Calculated properties

cubic H6 Ir1 K2 Na1 [Fm3̄m, no. 225], +1.6% biaxial strain in the (110) plane, other dimensions held | r²SCAN | minimum optical phonon frequency ω_min at the Γ point (imaginary modes negative) 114.7 cm-1 | average high-frequency dielectric constant 3.197 | static refractive index n(0) averaged over directions 1.788
trigonal Al2 N1 P1 [P3m1, no. 156], +1.6% biaxial strain in the (11-20) plane, other dimensions held | GGA-PBEsol | minimum optical phonon frequency ω_min at the Γ point (imaginary modes negative) 148.1 cm-1
orthorhombic O3 Sr1 [Aea2, no. 41], +3% shear strain between [100] and [010] | r²SCAN | minimum optical phonon frequency ω_min at the Γ point (imaginary modes negative) 62.99 cm-1 | average high-frequency dielectric constant 2.858 | static refractive index n(0) averaged over directions 1.691
stannite Cu₂CdGeSe₄ | PET-OMAD-S (machine-learned potential) | minimum optical phonon frequency ω_min at the Γ point (imaginary modes negative) 46.86 cm-1
orthorhombic Co1 Ir1 La1 Ti2 [Cmcm, no. 63] | r²SCAN | minimum optical phonon frequency ω_min at the Γ point (imaginary modes negative) 79.07 cm-1
Sr2Zn2In2Al3Ga [C2], on the lattice of Sr2Zn2In2Cd3Ga | GGA-PBEsol | minimum optical phonon frequency ω_min at the Γ point (imaginary modes negative) 61.20 cm-1
trigonal ordered In₀.₅Al₀.₅As₀.₂₅Sb₀.₇₅ [P3m1, no. 156] | PBEsol+SOC | minimum optical phonon frequency ω_min at the Γ point (imaginary modes negative) 30.33 cm-1
orthorhombic Ag1 Co1 In1 Pd1 [Pmmm, no. 47] | CHGNet 0.3.0 (machine-learned potential) (remark: doubtful: it relaxed to a cell whose proportions differ from the given one's by over 8%) | minimum optical phonon frequency ω_min at the Γ point (imaginary modes negative) 104.6 cm-1